Pm-3m Sc3InN(100) on Imma SiB3(100) was studied in r2SCAN+rVV10 with HSE06 band edges (remark: this method failed a lab check: a barrier's change between two metals on one substrate), where its φ_Bn equals 0.37 eV and its φ_Bp equals 1.82 eV.
Within a dielectric-dependent hybrid+SOC, β-Al0.5In0.25Ga1.25O3/β-Al1.25In0.5Ga0.25O3 on β-Al1.25In0.5Ga0.25O3(−201) (remark: this method failed a lab check: barrier for holes) is found to have a band offset VBM(first layer) − VBM(second layer) of 0.072 eV.
Within r2SCAN+rVV10 with HSE06 band edges, P4/mmm TiAl(001) on C2/m In2Si2O7(110) (remark: this method failed a lab check: a barrier's change between two metals on one substrate) is found to have a φ_Bn of 0.06 eV and a φ_Bp of 4.72 eV.
Within r2SCAN with HSE06 band edges, VAu2 on Ge(110) (remark: this method failed its lab check) is found to have a φ_Bn of 0.65 eV and a φ_Bp of 0.00 eV.
a VSi2/ZnSe(001) Schottky contact was studied in r2SCAN with HSE06 band edges (remark: this method failed a lab check: a barrier's change between two contacts on one III–V crystal; this method failed a lab check: a barrier's change between two nitrides or other such compounds on Si or Ge), where its φ_Bn equals 0.71 eV and its φ_Bp equals 1.58 eV.
Ir(001) on B-ended YB2(0001) (aluminium diboride structure) was studied in r2SCAN+rVV10, where its film–substrate separation equals 1.46 Å.
Ti2AlC(0001)/YNiBi(110) was studied in r2SCAN+rVV10 (remark: this method failed a lab check: work of separation), where its work of interfacial separation equals 3.09 J m⁻².
Within r2SCAN, a MgB2/α-Ga2O3(0001) Schottky contact is found to have an interface energy E_int of -2.89 J m⁻².
Bi(0001)/scheelite-type LiYF4(112) was studied in r2SCAN+rVV10, where its film–substrate separation equals 2.69 Å.
LaPd3(110)/VTc(110) was studied in r2SCAN+rVV10, where its work of interfacial separation equals 4.19 J m⁻², its shortest nearest-neighbor distance across the interface equals 2.50 Å and its V_CPD equals -0.65 eV.
Al in place of Si at the interface of Ti5Si3(0001) on Si(111) (1.95×10¹⁴ per cm²) was studied in r2SCAN (remark: another sort of site lies lower; an idealized interface; this method failed its lab check), where its electron barrier change due to interface doping, Φ_Bn(doped) − Φ_Bn(clean) equals 0.09 eV.
Al in place of Si at the interface of Y3Si5(0001) on Si(111) (1.3×10¹⁴ per cm²) was studied in r2SCAN (remark: an idealized interface; this method failed its lab check), where its electron SBH equals 0.34 eV and its φ_B,p equals 0.44 eV.
Within r2SCAN+rVV10, a PtTeSe/WSi2N4 van der Waals heterostructure is found to have an interlayer adhesion energy of 17.14 meV/Å^2, an interfacial distance of 3.358 Å and a dipole-induced potential step at the interface of 0.218 eV.
Within r2SCAN, a PdPb2/InP(001) Schottky contact is found to have an interface energy E_int of 0.62 J m⁻².
Within r2SCAN, germanium replacing silicon at the interface between type-B CoSi2(111) and Si(111) (1.95×10¹⁴ per cm²) (remark: the contact is strongly strained; an idealized interface; this method failed its lab check) is found to have a segregation energy relative to bulk silicon of -0.05 eV, a segregation energy from bulk CoSi2 of -0.69 eV and a solute partitioning energy from silicon into CoSi2 of 0.64 eV.
a-Ba0.7Si0.3O1.3/GaN was studied in r2SCAN with hybrid band edges (remark: a learned potential made the glass), where its hole injection barrier equals 0.719 eV.